Relaxed structures from a DFT study of these cases:
- Ge on Ga's site with added H near the interface of Si3N4 on the polar faces of GaN
- Ge on Ga's site near the interface of Si3N4 on the polar faces of GaN

They can include metastable forms and reference structures, such as a clean host or a free molecule. Learned potentials proposed many of the starting structures, and made any amorphous part.

A periodic cell (Ga74GeH21N146Si50, net moment 1 μB), relaxed in r2SCAN:
292
Lattice="11.4786 0 0 -0.4415 11.4701 0 -0.2932 -0.2245 23.9293" pbc="T T T"
H 7.236 10.298 0.019
N 10.161 1.23 0.438
N 0.033 6.628 0.54
N 9.183 4.403 0.683
N 1.686 0.431 0.837
N 6.992 1.964 0.792
N 3.838 2.713 0.838
N 0.762 3.565 0.834
N 6.131 4.979 0.763
N 2.168 8.855 0.823
N 10.538 9.633 0.776
N 4.302 11.09 0.78
N 3.058 5.774 0.86
N 8.302 7.353 0.923
N 5.264 8.076 0.888
N 7.415 10.402 1.007
Ga 8.737 2.497 1.246
Ga 10.134 7.836 1.339
Ga 9.231 10.972 1.306
Ga 6.528 0.273 1.444
Ga 0.402 1.677 1.353
Ga 5.691 3.169 1.405
Ga 10.949 4.873 1.415
Ga 4.752 6.26 1.41
Ga 1.785 7.027 1.358
Ga 0.842 10.181 1.376
Ga 3.373 0.9 1.451
Ga 2.583 4.084 1.462
Ga 7.845 5.558 1.456
Ga 3.917 9.336 1.486
Ga 6.997 8.613 1.553
N 0.356 1.739 3.332
N 8.796 2.502 3.265
N 10.967 4.829 3.336
N 1.694 7.087 3.345
N 10.105 7.842 3.303
N 9.219 10.936 3.289
N 6.533 0.195 3.398
N 3.475 0.945 3.402
N 5.653 3.257 3.366
N 2.57 4 3.405
N 7.874 5.546 3.377
N 4.815 6.314 3.381
N 3.91 9.362 3.407
N 0.816 10.12 3.353
N 7.001 8.61 3.459
Ga 1.682 0.449 3.978
Ga 10.091 1.235 3.982
Ga 7.013 1.994 3.955
Ga 3.901 2.732 4.025
Ga 0.803 3.507 3.993
Ga 9.211 4.263 3.977
Ga 6.102 5.026 4.017
Ga 3.025 5.803 3.978
Ga -0.05 6.597 4.005
Ga 8.349 7.331 4.007
Ga 2.123 8.858 4.011
Ga 10.53 9.643 3.954
Ga 7.456 10.425 3.998
Ga 5.228 8.08 4.053
Ga 4.345 11.155 4.051
N 7.008 1.984 5.928
N 9.216 4.268 5.931
N 3.023 5.801 5.945
N 10.529 9.64 5.921
N 1.688 0.453 5.957
N 10.095 1.218 5.953
N 3.903 2.738 5.977
N 0.81 3.507 5.951
N 6.115 5.028 5.96
N -0.063 6.577 5.957
N 8.341 7.339 5.953
N 5.225 8.093 5.989
N 2.13 8.872 5.966
N 7.458 10.41 5.958
N 4.346 11.155 5.997
Ga 6.562 0.207 6.596
Ga 3.449 0.961 6.617
Ga 0.381 1.73 6.618
Ga 8.763 2.487 6.582
Ga 5.674 3.239 6.591
Ga 2.578 4.019 6.598
Ga 10.979 4.782 6.585
Ga 7.885 5.545 6.559
Ga 4.785 6.295 6.597
Ga 1.715 7.08 6.587
Ga 10.102 7.869 6.565
Ga 7.002 8.621 6.571
Ga 3.895 9.37 6.609
Ga 0.808 10.147 6.586
Ga 9.22 10.905 6.582
N 8.764 2.482 8.538
N 5.669 3.231 8.544
N 10.99 4.792 8.54
N 7.886 5.561 8.499
N 4.79 6.286 8.545
N 1.719 7.086 8.532
N 10.118 7.932 8.542
N 6.995 8.625 8.517
N 6.561 0.187 8.561
N 3.443 0.954 8.576
N 0.391 1.726 8.594
N 2.578 4.015 8.558
N 3.881 9.358 8.551
N 0.769 10.134 8.594
N 9.259 10.867 8.579
Ga 9.207 4.291 9.133
Ga -0.04 6.587 9.141
Ga 8.318 7.347 9.122
Ga 5.229 8.08 9.143
Ga 10.098 1.234 9.209
Ga 6.995 1.975 9.195
Ga 3.898 2.745 9.219
Ga 0.836 3.515 9.245
Ga 6.129 5.013 9.159
Ga 3.018 5.794 9.201
Ga 2.139 8.844 9.235
Ga 7.438 10.386 9.203
Ga 4.324 11.138 9.183
Ga 1.707 0.456 9.293
Ge 10.548 9.655 9.267
N 8.343 7.37 11.032
N 10.065 1.237 11.141
N 9.199 4.335 11.056
N 6.142 4.983 11.109
N 3.007 5.8 11.146
N -0.054 6.624 11.056
N 5.25 8.046 11.077
N 4.28 11.093 11.118
N 6.995 1.96 11.161
N 3.897 2.755 11.173
N 0.831 3.523 11.24
N 2.15 8.832 11.185
N 10.559 9.719 11.231
N 7.434 10.396 11.163
N 1.719 0.426 11.267
Ga 6.478 0.156 11.726
Ga 8.774 2.56 11.709
Ga 10.963 4.858 11.659
Ga 7.869 5.616 11.72
Ga 4.799 6.25 11.708
Ga 10.091 7.876 11.722
Ga 7.002 8.588 11.708
Ga 5.668 3.217 11.779
Ga 1.679 7.048 11.823
Ga 3.939 9.281 11.759
Ga 3.493 0.965 11.869
Ga 0.352 1.709 11.864
Ga 2.605 4.05 11.927
Ga 9.134 10.997 11.9
Ga 0.94 10.108 12.028
H 0.214 1.55 13.401
H 3.76 1.122 13.451
N 6.101 0.003 13.557
N 8.941 2.951 13.561
N 10.795 5.202 13.589
N 8.087 5.78 13.634
N 5.013 6.1 13.603
N 10.002 7.827 13.618
N 6.984 8.279 13.594
N 1.406 7.125 13.743
N 4.063 8.677 13.75
N 2.949 4.274 13.801
N 5.574 3.136 13.865
N 9.011 0.01 13.975
H -0.013 4.538 14.011
N 1.581 9.811 13.975
H 6.547 3.382 14.088
Si 9.15 4.574 14.087
Si 8.405 7.425 14.148
H 4.266 9.614 14.133
Si 5.499 7.606 14.199
Si -0.215 6.839 14.266
Si 4.556 4.647 14.358
H 0.443 2.662 14.454
Si 2.39 8.33 14.492
H 9.314 10.977 14.509
Si 5.585 1.332 14.583
Si 6.95 11.185 14.639
Si 8.823 1.72 14.733
N 0.549 3.4 15.156
N 7.237 1.385 15.298
Si 2.174 3.902 15.27
Si 0.895 10.594 15.26
N 1.516 0.803 15.508
N 10.67 10.638 15.686
N 3.367 2.731 15.849
N 9.205 4.329 15.754
N 4.646 0.448 15.91
N 10.093 1.838 15.924
N 5.697 7.642 15.91
N 8.474 7.865 15.854
N 6.579 10.169 15.933
N -0.386 6.79 16.015
N 4.709 4.826 16.089
Si 10.614 3.459 16.18
N 2.807 8.032 16.178
Si -0.107 0.801 16.287
Si 3.015 1.17 16.284
H 9.046 5.119 16.367
N 1.953 5.252 16.399
Si 7.039 8.585 16.444
Si 9.806 7.585 16.901
Si 4.379 7.919 16.908
N 1.292 10.025 16.903
Si 5.264 10.858 16.926
Si 4.537 3.334 16.983
H 6.418 2.052 17.065
Si 3.448 5.388 17.205
Si 0.502 5.751 17.155
Si -0.361 10.194 17.306
N 4.248 9.568 17.539
N 11.075 4.209 17.618
Si 2.511 9.159 17.609
N 5.693 2.352 17.723
H 6.812 6.039 17.838
N 2.587 1.347 17.931
N 10.305 8.912 17.946
N -0.143 0.312 18.009
N 9.397 6.432 18.089
N 4.068 6.689 18.106
N 6.854 0.113 18.176
N 3.495 3.995 18.199
N 7.089 8.76 18.156
H 2.04 0.607 18.344
H 8.748 2.134 18.645
N 0.606 6.744 18.59
Si 7.927 5.985 18.796
Si 2.669 2.726 18.938
Si 7.373 10.354 18.884
N 9.644 2.2 19.122
Si 10.063 3.881 19.055
Si 5.915 1.268 19.154
N 8.356 4.42 19.337
N 2.108 8.843 19.342
Si 10.362 0.68 19.422
Si 10.567 6.507 19.374
N 8.979 10.666 19.508
Si 10.111 9.291 19.65
Si 6.503 8.118 19.723
Si 4.279 6.269 19.829
Si 1.606 7.261 19.946
N 4.977 -0.071 19.953
N 1.294 3.022 19.965
N 3.809 2.296 20.124
N 10.928 4.974 20.079
N 5.429 4.894 20.169
N 7.499 6.854 20.25
N 2.566 5.853 20.275
N 9.9 7.765 20.321
N 4.896 7.916 20.277
N 6.64 9.748 20.32
N 6.4 2.467 20.371
Si 7.116 4.031 20.437
N 2.142 0.313 20.51
Si 1.125 4.648 20.614
N -0.028 9.883 20.605
Si 1.718 10.058 20.588
Si 3.775 0.735 20.797
Si 4.896 3.361 20.757
Si 4.781 9.73 20.806
N 10.989 0.93 21.136
Si 1.13 1.592 21.055
H -0.387 10.698 21.119
Si 8.695 7.367 21.473
H 0.166 8.228 21.524
N 0.706 7.363 21.565
N 3.138 9.871 21.68
Si 7.261 10.09 21.918
N 8.363 0.282 22.145
N 7.364 4.297 22.175
N 0.775 4.825 22.323
N 8.206 8.742 22.322
N 4.517 3.633 22.415
N 9.547 6.022 22.364
N 5.53 10.143 22.407
H 7.562 0.821 22.498
N 4.078 0.935 22.474
Si 9.803 1.255 22.497
N 1.675 2.296 22.537
N 10.121 3.031 22.518
H 5.496 6.117 22.564
Si -0.162 6.233 22.649
Si 8.969 4.392 22.836
Si 5.787 4.719 22.943
Si 3.428 2.402 23.046
Si 0.381 3.348 23.042
Si 4.051 10.823 22.96
H 1.935 8.628 23.731
H 10.173 9.393 23.683
H 7.952 7.282 23.841
H 5.009 7.906 23.797

A periodic cell (Ga74GeH21N146Si50, charge -1), relaxed in r2SCAN:
292
Lattice="11.4786 0 0 -0.4415 11.4701 0 -0.2932 -0.2245 23.9293" pbc="T T T"
H 7.209 10.323 0.005
N 10.159 1.231 0.432
N 0.032 6.624 0.534
N 9.182 4.4 0.675
N 1.687 0.432 0.818
N 6.989 1.966 0.782
N 3.837 2.712 0.834
N 0.763 3.562 0.828
N 6.128 4.978 0.756
N 3.06 5.77 0.842
N 2.169 8.855 0.806
N 10.536 9.634 0.757
N 4.301 11.091 0.777
N 8.297 7.351 0.906
N 5.256 8.075 0.871
N 7.409 10.408 0.991
Ga 8.733 2.498 1.244
Ga 0.404 1.676 1.347
Ga 1.789 7.027 1.343
Ga 10.13 7.837 1.322
Ga 9.226 10.971 1.292
Ga 6.524 0.278 1.444
Ga 3.37 0.9 1.448
Ga 5.689 3.17 1.405
Ga 10.948 4.867 1.407
Ga 7.843 5.555 1.446
Ga 4.75 6.259 1.406
Ga 0.842 10.181 1.36
Ga 2.583 4.086 1.459
Ga 6.99 8.616 1.528
Ga 3.915 9.337 1.481
N 0.357 1.742 3.317
N 8.791 2.506 3.255
N 10.965 4.823 3.32
N 1.701 7.09 3.32
N 10.102 7.84 3.278
N 0.818 10.123 3.329
N 9.214 10.941 3.266
N 6.527 0.202 3.39
N 3.473 0.949 3.394
N 5.651 3.26 3.362
N 2.57 4.004 3.399
N 7.87 5.542 3.359
N 4.814 6.318 3.373
N 6.991 8.615 3.428
N 3.909 9.366 3.396
Ga 10.529 9.647 3.932
Ga 1.679 0.45 3.974
Ga 10.091 1.239 3.97
Ga 7.011 1.998 3.959
Ga 3.898 2.734 4.026
Ga 0.802 3.507 3.992
Ga 9.209 4.268 3.974
Ga 6.099 5.03 4.016
Ga 3.024 5.809 3.98
Ga -0.043 6.594 3.976
Ga 8.335 7.333 3.977
Ga 2.121 8.86 4.002
Ga 7.45 10.426 3.983
Ga 5.227 8.086 4.051
Ga 4.341 11.158 4.053
N 1.686 0.461 5.937
N 10.096 1.231 5.924
N 7.008 1.989 5.925
N 0.81 3.51 5.944
N 9.214 4.278 5.922
N 3.023 5.81 5.94
N -0.046 6.567 5.904
N 8.314 7.339 5.901
N 2.13 8.875 5.943
N 10.524 9.642 5.874
N 7.446 10.413 5.926
N 3.901 2.744 5.973
N 6.111 5.034 5.954
N 5.222 8.103 5.983
N 4.342 11.162 5.994
Ga 10.094 7.849 6.489
Ga 6.565 0.207 6.599
Ga 3.44 0.965 6.622
Ga 0.379 1.731 6.618
Ga 8.768 2.492 6.582
Ga 5.673 3.246 6.592
Ga 2.576 4.029 6.598
Ga 10.982 4.795 6.582
Ga 7.883 5.559 6.558
Ga 4.783 6.307 6.6
Ga 1.708 7.093 6.587
Ga 7.005 8.629 6.57
Ga 3.886 9.375 6.615
Ga 0.798 10.149 6.582
Ga 9.216 10.91 6.559
N 10.092 7.837 8.378
N 8.769 2.495 8.529
N 5.67 3.245 8.54
N 10.997 4.8 8.532
N 7.88 5.573 8.493
N 4.788 6.305 8.543
N 1.712 7.108 8.529
N 7.004 8.639 8.513
N 0.779 10.145 8.532
N 9.235 10.897 8.492
N 6.562 0.196 8.559
N 3.44 0.969 8.575
N 0.393 1.733 8.588
N 2.58 4.035 8.552
N 3.879 9.368 8.554
Ga 9.21 4.306 9.123
Ga -0.068 6.625 9.131
Ga 8.355 7.366 9.118
Ga 5.239 8.102 9.145
Ga 10.095 1.207 9.193
Ga 7.001 1.986 9.188
Ga 3.896 2.761 9.213
Ga 0.833 3.525 9.237
Ga 6.131 5.032 9.155
Ga 3.008 5.823 9.201
Ga 2.106 8.886 9.242
Ga 7.479 10.405 9.201
Ga 4.327 11.152 9.178
Ga 1.692 0.43 9.288
Ge 10.501 9.562 9.307
N 9.206 4.369 11.046
N 8.395 7.432 11.037
N 10.07 1.275 11.125
N 6.158 5.024 11.1
N 3.005 5.845 11.147
N -0.073 6.714 11.056
N 5.261 8.081 11.081
N 4.302 11.121 11.114
N 7.002 1.986 11.154
N 3.91 2.8 11.167
N 0.83 3.574 11.223
N 2.13 8.9 11.205
N 7.48 10.431 11.172
N 1.75 0.474 11.269
Ga 10.962 4.933 11.639
Ga 6.509 0.172 11.721
Ga 8.788 2.589 11.695
Ga 7.9 5.672 11.709
Ga 4.806 6.281 11.702
Ga 7.031 8.619 11.711
Ga 3.518 1.004 11.841
Ga 0.36 1.743 11.838
Ga 5.687 3.256 11.77
Ga 1.664 7.108 11.82
Ga 10.141 8.097 11.789
Ga 3.933 9.308 11.756
Ga 2.6 4.09 11.917
Ga 9.173 11.059 11.989
N 10.591 9.915 12.181
Ga 0.94 10.187 12.16
H 3.852 1.171 13.446
H 0.224 1.59 13.378
N 6.102 -0.005 13.55
N 8.939 2.94 13.558
N 10.813 5.164 13.583
N 8.051 5.736 13.636
N 5.005 6.103 13.601
N 6.998 8.259 13.598
N 9.982 7.698 13.673
N 5.575 3.153 13.85
N 2.945 4.271 13.802
N 1.406 7.147 13.755
N 4.084 8.669 13.754
N 8.987 0.044 14.001
H -0.009 4.475 13.97
N 1.7 9.849 14.048
H 6.544 3.395 14.089
Si 9.153 4.56 14.074
H 4.28 9.609 14.132
Si 8.4 7.373 14.163
Si 5.507 7.604 14.195
Si 4.556 4.648 14.347
Si -0.208 6.8 14.281
Si 5.545 1.329 14.549
H 0.451 2.642 14.469
Si 2.414 8.333 14.508
H 9.304 10.984 14.476
Si 8.801 1.727 14.743
Si 6.936 11.203 14.651
N 0.558 3.376 15.177
N 7.202 1.401 15.3
Si 2.177 3.893 15.271
Si 0.909 10.585 15.286
N 1.505 0.799 15.523
N 9.214 4.326 15.747
N 10.678 10.62 15.704
N 3.373 2.72 15.846
N 4.636 0.434 15.91
N 10.078 1.832 15.938
N 5.698 7.636 15.912
N 8.463 7.832 15.876
N 6.578 10.167 15.936
N -0.373 6.764 16.039
N 4.71 4.818 16.085
Si 10.616 3.45 16.183
N 2.813 8.015 16.201
Si -0.12 0.788 16.287
Si 3.011 1.16 16.285
H 9.048 5.117 16.354
N 1.958 5.236 16.41
Si 7.04 8.579 16.443
Si 9.812 7.568 16.9
Si 4.387 7.911 16.916
N 1.298 10.027 16.939
Si 5.259 10.851 16.921
H 6.405 2.029 17.047
Si 4.542 3.325 16.977
Si 3.458 5.381 17.204
Si 0.508 5.734 17.167
Si -0.357 10.187 17.32
N 11.073 4.194 17.628
Si 2.519 9.148 17.618
N 4.255 9.559 17.552
N 5.696 2.342 17.72
H 6.815 6.034 17.84
N 2.59 1.342 17.935
N -0.15 0.307 18.02
N 10.309 8.898 17.954
N 9.403 6.423 18.1
N 4.083 6.676 18.114
N 6.859 0.107 18.178
N 3.505 3.987 18.2
N 7.087 8.755 18.159
H 2.026 0.608 18.337
H 8.752 2.124 18.636
N 0.614 6.726 18.608
Si 7.931 5.98 18.797
Si 2.671 2.721 18.935
Si 7.373 10.346 18.883
Si 5.922 1.261 19.147
N 9.633 2.191 19.14
Si 10.061 3.871 19.059
N 8.354 4.413 19.338
Si 10.358 0.671 19.427
Si 10.57 6.497 19.381
N 2.118 8.829 19.355
N 8.978 10.654 19.517
Si 6.503 8.113 19.722
Si 10.113 9.28 19.652
Si 4.283 6.261 19.832
N 4.978 -0.074 19.955
N 1.293 3.014 19.963
Si 1.613 7.251 19.956
N 3.801 2.294 20.132
N 10.924 4.962 20.087
N 5.433 4.888 20.173
N 2.573 5.843 20.284
N 7.5 6.849 20.251
N 9.906 7.756 20.33
N 4.899 7.909 20.285
N 6.638 9.742 20.321
N 6.397 2.46 20.37
Si 7.114 4.023 20.435
N 2.143 0.304 20.514
Si 1.124 4.639 20.613
N -0.025 9.874 20.609
Si 1.721 10.049 20.591
Si 3.776 0.732 20.795
Si 4.895 3.354 20.756
Si 4.783 9.726 20.806
N 10.99 0.923 21.14
Si 1.131 1.585 21.052
H -0.383 10.691 21.119
Si 8.695 7.361 21.472
H 0.173 8.222 21.53
N 0.711 7.357 21.574
N 3.141 9.865 21.685
Si 7.263 10.086 21.916
N 8.364 0.278 22.144
N 7.364 4.289 22.172
N 0.776 4.82 22.322
N 8.207 8.737 22.32
N 4.517 3.629 22.413
N 9.546 6.016 22.363
N 5.533 10.141 22.407
H 7.564 0.815 22.5
N 4.079 0.932 22.472
Si 9.804 1.253 22.496
N 1.676 2.293 22.533
N 10.122 3.027 22.513
H 5.499 6.113 22.558
Si -0.162 6.227 22.647
Si 8.969 4.386 22.831
Si 5.786 4.715 22.938
Si 3.428 2.399 23.043
Si 0.382 3.343 23.038
Si 4.053 10.822 22.959
H 1.942 8.629 23.714
H 10.169 9.393 23.665
H 7.947 7.276 23.825
H 4.991 7.901 23.78

A periodic cell (Ga74GeH21N146Si50, charge -1), relaxed in r2SCAN:
292
Lattice="11.4786 0 0 -0.4415 11.4701 0 -0.2932 -0.2245 23.9293" pbc="T T T"
H 7.234 10.299 0.01
N 10.165 1.228 0.425
N 0.037 6.628 0.529
N 9.184 4.402 0.673
N 1.69 0.43 0.822
N 6.993 1.963 0.777
N 3.839 2.712 0.831
N 0.764 3.564 0.827
N 6.134 4.976 0.756
N 3.062 5.772 0.845
N 2.171 8.854 0.813
N 10.542 9.632 0.765
N 4.303 11.089 0.773
N 8.304 7.352 0.913
N 5.265 8.074 0.877
N 7.417 10.402 0.997
Ga 8.738 2.495 1.244
Ga 0.405 1.675 1.348
Ga 10.137 7.835 1.334
Ga 9.234 10.97 1.3
Ga 6.531 0.274 1.441
Ga 3.373 0.899 1.448
Ga 5.694 3.167 1.403
Ga 10.95 4.872 1.411
Ga 4.754 6.258 1.408
Ga 1.789 7.026 1.351
Ga 0.845 10.18 1.37
Ga 2.585 4.085 1.458
Ga 7.848 5.557 1.452
Ga 6.998 8.612 1.546
Ga 3.919 9.335 1.482
N 0.36 1.738 3.322
N 8.797 2.502 3.256
N 10.969 4.826 3.328
N 1.699 7.085 3.334
N 10.108 7.841 3.294
N 0.82 10.12 3.344
N 9.222 10.936 3.279
N 6.535 0.195 3.391
N 3.478 0.945 3.395
N 5.656 3.256 3.36
N 2.573 4 3.398
N 7.876 5.544 3.369
N 4.817 6.313 3.375
N 7.002 8.61 3.448
N 3.913 9.361 3.399
Ga 10.533 9.643 3.95
Ga 1.685 0.448 3.976
Ga 10.094 1.235 3.977
Ga 7.016 1.994 3.956
Ga 3.904 2.731 4.023
Ga 0.805 3.505 3.991
Ga 9.213 4.262 3.975
Ga 6.105 5.025 4.015
Ga 3.027 5.803 3.979
Ga -0.045 6.595 3.998
Ga 8.351 7.33 4.001
Ga 2.127 8.856 4.007
Ga 7.459 10.424 3.995
Ga 4.348 11.154 4.048
Ga 5.231 8.08 4.051
N 1.693 0.454 5.95
N 10.099 1.219 5.944
N 7.011 1.984 5.926
N 0.815 3.506 5.947
N 9.22 4.267 5.926
N 3.028 5.8 5.943
N -0.055 6.573 5.945
N 8.341 7.337 5.942
N 10.533 9.639 5.913
N 3.907 2.738 5.974
N 6.119 5.028 5.957
N 5.228 8.093 5.985
N 2.136 8.87 5.959
N 7.46 10.409 5.95
N 4.35 11.155 5.992
Ga 6.567 0.206 6.597
Ga 3.452 0.96 6.618
Ga 0.384 1.729 6.618
Ga 8.768 2.486 6.582
Ga 5.678 3.239 6.592
Ga 2.581 4.019 6.598
Ga 10.983 4.783 6.584
Ga 7.89 5.545 6.559
Ga 4.789 6.297 6.597
Ga 1.718 7.08 6.586
Ga 10.105 7.863 6.555
Ga 7.006 8.621 6.569
Ga 3.898 9.37 6.608
Ga 0.813 10.148 6.584
Ga 9.224 10.906 6.579
N 8.767 2.483 8.537
N 5.672 3.233 8.546
N 10.995 4.791 8.539
N 7.888 5.56 8.498
N 4.794 6.29 8.546
N 1.723 7.089 8.531
N 10.119 7.917 8.522
N 7 8.626 8.515
N 6.564 0.188 8.561
N 3.45 0.958 8.577
N 0.396 1.726 8.594
N 2.583 4.018 8.559
N 3.886 9.36 8.552
N 0.78 10.139 8.587
N 9.262 10.871 8.57
Ga 9.211 4.291 9.132
Ga -0.039 6.589 9.138
Ga 8.326 7.348 9.119
Ga 5.235 8.084 9.143
Ga 10.102 1.231 9.209
Ga 7 1.975 9.195
Ga 3.902 2.748 9.219
Ga 0.839 3.514 9.244
Ga 6.133 5.016 9.157
Ga 3.021 5.798 9.2
Ga 2.14 8.849 9.237
Ga 7.449 10.388 9.203
Ga 4.33 11.14 9.182
Ga 1.712 0.457 9.297
Ge 10.554 9.646 9.265
N 8.35 7.372 11.032
N 10.071 1.239 11.144
N 9.203 4.336 11.059
N 6.147 4.989 11.108
N 3.011 5.805 11.147
N -0.05 6.626 11.056
N 5.257 8.051 11.081
N 4.287 11.097 11.122
N 6.999 1.962 11.164
N 3.905 2.763 11.178
N 0.836 3.527 11.24
N 2.154 8.84 11.191
N 10.572 9.727 11.248
N 7.447 10.4 11.165
N 1.734 0.437 11.284
Ga 6.492 0.153 11.725
Ga 8.78 2.559 11.711
Ga 10.967 4.861 11.654
Ga 7.875 5.621 11.717
Ga 4.804 6.256 11.705
Ga 10.098 7.888 11.721
Ga 7.011 8.595 11.707
Ga 5.678 3.226 11.779
Ga 1.682 7.056 11.821
Ga 3.942 9.284 11.759
Ga 3.511 0.973 11.861
Ga 0.354 1.713 11.865
Ga 2.606 4.056 11.924
Ga 9.156 10.991 11.915
Ga 0.934 10.115 12.042
H 0.212 1.587 13.406
H 3.873 1.165 13.472
N 6.099 -0.018 13.553
N 8.935 2.952 13.568
N 10.796 5.2 13.59
N 8.086 5.78 13.636
N 5.011 6.102 13.604
N 10.005 7.82 13.622
N 6.987 8.276 13.596
N 1.409 7.127 13.748
N 2.948 4.272 13.803
N 4.068 8.673 13.758
N 5.572 3.148 13.857
N 8.995 0.028 14.009
H -0.012 4.536 14.008
N 1.603 9.812 13.996
H 6.543 3.38 14.097
Si 9.15 4.574 14.086
Si 8.407 7.423 14.147
H 4.271 9.612 14.135
Si 5.502 7.605 14.198
Si -0.213 6.837 14.264
H 0.437 2.665 14.449
Si 4.557 4.646 14.351
Si 5.53 1.319 14.544
Si 2.396 8.329 14.498
H 9.301 10.986 14.523
Si 8.799 1.725 14.744
Si 6.936 11.199 14.65
N 0.548 3.396 15.161
N 7.2 1.397 15.291
Si 2.173 3.898 15.269
Si 0.898 10.592 15.267
N 1.508 0.803 15.51
N 10.672 10.633 15.692
N 3.364 2.724 15.848
N 9.205 4.334 15.755
N 4.628 0.431 15.91
N 10.081 1.84 15.934
N 5.699 7.638 15.913
N 8.476 7.868 15.855
N 6.57 10.169 15.936
N -0.384 6.79 16.017
N 4.708 4.821 16.086
Si 10.611 3.458 16.179
N 2.808 8.025 16.188
Si -0.116 0.8 16.283
Si 3.008 1.164 16.285
H 9.051 5.126 16.364
N 1.954 5.247 16.401
Si 7.039 8.587 16.44
Si 9.809 7.587 16.898
Si 4.382 7.915 16.911
N 1.296 10.031 16.916
Si 5.255 10.854 16.923
H 6.401 2.032 17.041
Si 4.537 3.328 16.976
Si 3.452 5.384 17.202
Si 0.502 5.749 17.153
Si -0.357 10.197 17.311
N 4.25 9.561 17.548
N 11.074 4.209 17.618
Si 2.514 9.155 17.611
N 5.69 2.342 17.713
H 6.813 6.04 17.833
N 2.582 1.346 17.932
N 10.309 8.911 17.948
N -0.146 0.314 18.01
N 9.399 6.434 18.087
N 4.073 6.682 18.107
N 6.855 0.111 18.173
N 3.498 3.991 18.196
N 7.092 8.758 18.154
H 2.032 0.609 18.345
H 8.749 2.134 18.635
N 0.608 6.741 18.59
Si 7.928 5.986 18.791
Si 2.668 2.725 18.934
Si 7.373 10.352 18.88
Si 5.918 1.266 19.145
N 9.639 2.2 19.125
Si 10.062 3.881 19.052
N 8.355 4.42 19.33
N 2.11 8.838 19.344
Si 10.361 0.68 19.421
Si 10.569 6.507 19.372
N 8.979 10.665 19.507
Si 10.111 9.29 19.649
Si 6.504 8.118 19.719
Si 4.28 6.266 19.827
N 4.976 -0.07 19.947
Si 1.608 7.258 19.945
N 1.292 3.021 19.959
N 3.804 2.297 20.124
N 10.927 4.972 20.076
N 5.43 4.893 20.163
N 7.5 6.852 20.246
N 2.568 5.849 20.272
N 9.901 7.764 20.319
N 4.897 7.914 20.276
N 6.638 9.747 20.315
N 6.399 2.467 20.362
Si 7.115 4.03 20.431
N 2.142 0.31 20.507
Si 1.123 4.645 20.61
N -0.027 9.882 20.605
Si 1.719 10.055 20.587
Si 3.775 0.735 20.793
Si 4.895 3.36 20.752
Si 4.782 9.731 20.802
Si 1.13 1.591 21.05
N 10.99 0.929 21.13
H -0.385 10.699 21.116
Si 8.695 7.365 21.47
H 0.17 8.226 21.521
N 0.708 7.36 21.559
N 3.139 9.87 21.676
Si 7.261 10.092 21.913
N 8.362 0.282 22.138
N 7.365 4.294 22.166
N 0.775 4.823 22.316
N 8.205 8.742 22.313
N 4.519 3.631 22.408
N 9.547 6.021 22.356
N 5.53 10.144 22.4
H 7.565 0.819 22.504
N 4.08 0.934 22.468
Si 9.806 1.253 22.496
N 1.677 2.297 22.529
N 10.123 3.03 22.508
H 5.499 6.112 22.555
Si -0.161 6.232 22.646
Si 8.971 4.39 22.831
Si 5.789 4.715 22.939
Si 3.429 2.401 23.042
Si 0.381 3.347 23.037
Si 4.052 10.823 22.957
H 1.939 8.627 23.72
H 10.179 9.393 23.672
H 7.953 7.278 23.832
H 5.008 7.902 23.787
